Within DFT (PBEsol), TiCr3 (space group Immm) is found to have a DOS near E<sub>F</sub> (about ±0.2 eV) of 0.843 states/eV per atom and an average electron speed at the Fermi level of 3.505 10⁵ m/s.
Within HSE06 hybrid DFT, NaLaVO<sub>4</sub> (space group P4/nmm) (remark: not the ground state) is found to have a calculated band gap of 2.47 eV.
Ta<sub>4</sub>W<sub>2</sub>Ti<sub>3</sub> (space group P-3m1) was studied in rev-vdW-DF2, where its DOS near E<sub>F</sub> (about ±0.2 eV) equals 1.460 states/eV per atom.
Within HSE06 hybrid DFT, ferroelectric lithium niobate (space group R3c) is found to have a calculated minimum vertical band gap of 5.105 eV. As measured, it has a smallest direct gap of 3.8 eV (single crystal, optical absorption).
Within PET-OMat-S+D3(BJ) (machine-learned potential), TiS3 (space group P21/m) is found to have a maximum zone-centre phonon frequency ω<sub>max</sub> of the modelled cell of 543.6 cm⁻¹.
ScNbV<sub>4</sub> (space group F-43m) was studied in PET-OMAD-S (machine-learned potential), where its mean atomic volume equals 15.2 A^3/atom.
TiMo2Ru (space group I4/mmm) was studied in DFT (PBEsol), where its DOS near E<sub>F</sub> (about ±0.2 eV) equals 0.500 states/eV per atom, its Voigt–Reuss–Hill shear modulus equals 108.3 GPa, its VRH-averaged elastic modulus E equals 283.9 GPa, its elastic constant C<sub>11</sub> equals 387.3 GPa, its elastic constant C<sub>12</sub> equals 213.0 GPa and its elastic constant C<sub>13</sub> equals 153.7 GPa.
Within rSCAN, RbK2LaCl6 (space group R3, no. 146) is found to have a calculated minimum vertical band gap of 5.329 eV.